Simulation summary

a Si dangling bond back-bonded to three Si atoms near the SiO2/Si(001) interface (model 3) (0.8 Å into the Si from interface 2, total charge 0, reaction: Si• + H2 → Si-H + H) was studied in HSE06 hybrid DFT (remark: one path at one site in one model; the end is hardly a minimum; this method missed its lab check), where its final-state energy relative to the isolated neutral dangling bond and gas-phase H2 equals 1.37 eV.